Simulation summary

V_Ga⁰ in orthorhombic GaNaK₂P₂ (space group Ibam) was studied in r2SCAN, where its vacancy-induced change in total magnetic moment equals 1 μB.

Within r²SCAN+rVV10, a neutral S vacancy in LiInS2 (space group R-3m) is found to have a vacancy-induced change in total magnetic moment of 0.00 μB.

A neutral Zn vacancy in Tb4Pt3Zn (space group Pmm2) was studied in r2SCAN (remark: 4f moments left out), where its vacancy-induced change in total magnetic moment equals 0.00 μB.

V_Ag⁰ in monoclinic InHg₂AgS₄ (space group Cm) was studied in r²SCAN+rVV10, where its vacancy-induced change in total magnetic moment equals 0.00 μB.